DD-r2SCANH with spin-orbit coupling gives AgBS₃ (Cc, monoclinic) a difference between the lowest direct and fundamental band gaps (E_dir − E_g) in DD-r2SCANH of 0.20 eV. DD-r2SCANH with spin-orbit coupling gives Zr₃Rh₂IrBi₃ (Imm2, orthorhombic) a difference between the lowest direct and fundamental band gaps (E_dir − E_g) in DD-r2SCANH of 0.00 eV. DD-r2SCANH gives alpha-quartz SiO₂ (P3₂21, trigonal) a difference between the lowest direct and fundamental band gaps (E_dir − E_g) in DD-r2SCANH of 0.32 eV. DD-r2SCANH with spin-orbit coupling gives LaSeBr (Pbca) a difference between the lowest direct and fundamental band gaps (E_dir − E_g) in DD-r2SCANH of 0.02 eV. DD-r2SCANH predicts that K2SO4 (P63mc) has a difference between the lowest direct and fundamental band gaps (E_dir − E_g) in DD-r2SCANH of 0.05 eV. DD-r2SCANH with spin-orbit coupling predicts that Zr₂Br₃Cl (Pm, monoclinic) has a difference between the lowest direct and fundamental band gaps (E_dir − E_g) in DD-r2SCANH of 0.40 eV. DD-r2SCANH with spin-orbit coupling gives Cs2RbCl3 (P-3m1) a difference between the lowest direct and fundamental band gaps (E_dir − E_g) in DD-r2SCANH of 0.00 eV. DD-r2SCANH with spin-orbit coupling gives scheelite-type BaMoO₄ a difference between the lowest direct and fundamental band gaps (E_dir − E_g) in DD-r2SCANH of 0.00 eV. DD-r2SCANH with spin-orbit coupling predicts that Sn5O6 (P21/c) has a difference between the lowest direct and fundamental band gaps (E_dir − E_g) in DD-r2SCANH of 0.12 eV. DD-r2SCANH with spin-orbit coupling gives TlAl₂TeBr₅ (Pm, monoclinic) a difference between the lowest direct and fundamental band gaps (E_dir − E_g) in DD-r2SCANH of 0.00 eV. DD-r2SCANH with spin-orbit coupling predicts that Lu₂Hf₄O₁₁ (Cm, monoclinic) has a difference between the lowest direct and fundamental band gaps (E_dir − E_g) in DD-r2SCANH of 0.07 eV. DD-r2SCANH with spin-orbit coupling predicts that Pb₃Mg₃(TeO₆)(PO₄)₂ (P321, trigonal) has a difference between the lowest direct and fundamental band gaps (E_dir − E_g) in DD-r2SCANH of 0.25 eV. DD-r2SCANH with spin-orbit coupling predicts that InPaO₄ (P2/c, monoclinic) has a difference between the lowest direct and fundamental band gaps (E_dir − E_g) in DD-r2SCANH of 0.20 eV. DD-r2SCANH with spin-orbit coupling gives KTlS₂ (I4/mcm, tetragonal) a difference between the lowest direct and fundamental band gaps (E_dir − E_g) in DD-r2SCANH of 0.00 eV. DD-r2SCANH with spin-orbit coupling gives AgSbO₃ (Fd3̄m, cubic) a difference between the lowest direct and fundamental band gaps (E_dir − E_g) in DD-r2SCANH of 0.00 eV. DD-r2SCANH predicts that cubic KBH4 (F-43m) has a difference between the lowest direct and fundamental band gaps (E_dir − E_g) in DD-r2SCANH of 0.27 eV. DD-r2SCANH with spin-orbit coupling gives HgCl₂ (Pnma, orthorhombic) a difference between the lowest direct and fundamental band gaps (E_dir − E_g) in DD-r2SCANH of 0.00 eV. DD-r2SCANH with spin-orbit coupling gives Na₂ZrS₃ (C2/m, monoclinic) a difference between the lowest direct and fundamental band gaps (E_dir − E_g) in DD-r2SCANH of 0.17 eV. DD-r2SCANH gives BeCN₂ (Cm, monoclinic) a difference between the lowest direct and fundamental band gaps (E_dir − E_g) in DD-r2SCANH of 0.94 eV. DD-r2SCANH with spin-orbit coupling gives ZnBeSiO₄ (I2₁2₁2₁, orthorhombic) a difference between the lowest direct and fundamental band gaps (E_dir − E_g) in DD-r2SCANH of 0.02 eV. DD-r2SCANH with spin-orbit coupling predicts that Ag₂GeS₃ (Cmc2₁, orthorhombic) has a difference between the lowest direct and fundamental band gaps (E_dir − E_g) in DD-r2SCANH of 0.16 eV. DD-r2SCANH with spin-orbit coupling gives CsCdBr₃ (Imma, orthorhombic) a difference between the lowest direct and fundamental band gaps (E_dir − E_g) in DD-r2SCANH of 0.00 eV. DD-r2SCANH with spin-orbit coupling predicts that Ca₆WMoO₁₂ (R3̄, rhombohedral) has a difference between the lowest direct and fundamental band gaps (E_dir − E_g) in DD-r2SCANH of 0.00 eV. DD-r2SCANH with spin-orbit coupling predicts that Cu₃PSeS₃ (P2₁, monoclinic) has a difference between the lowest direct and fundamental band gaps (E_dir − E_g) in DD-r2SCANH of 0.10 eV.